Calculated properties

1. monoclinic NbAs2 (20-1) on top of tetragonal LiOH (001): r²SCAN+rVV10 shortest distance across 2.30 Å, interface dipole 2.14 eV
2. fcc Au (111) on top of rhombohedral Ga2O3 (0001): r²SCAN+rVV10 shortest distance across 2.69 Å, interface dipole -0.231 eV
3. Fm-3m Al(111) on R-3c Ti2O3(0001): r²SCAN+rVV10 shortest distance across 2.67 Å
4. fcc Cu (110) on top of hexagonal LiO (11-20): r²SCAN+rVV10 shortest distance across 1.87 Å, interface dipole 1.40 eV
5. hexagonal MoSe2 (0001) on top of hexagonal GaN (0001)A: r²SCAN+rVV10 shortest distance across 1.79 Å
6. fcc Rh (111) on top of cubic ZnSe (111)A: r²SCAN+rVV10 shortest distance across 2.32 Å, interface dipole -0.207 eV
7. cubic NbN (100) on top of hexagonal Pd2Si (10-10): r²SCAN+rVV10 shortest distance across 2.17 Å, contact potential -1.52 eV
8. B2 TiTc (100) on top of cubic SrS (100): r²SCAN+rVV10 shortest distance across 2.66 Å, interface dipole 2.12 eV